First-principles data

Formula & Symmetry & Method & Remark & Maximum zone-center phonon frequency (no LO-TO splitting) [cm⁻¹] \\
\hline
LiK$_{2}$BiCl$_{6}$ & R3 & DFT (PBEsol) & without LO-TO splitting & 263 \\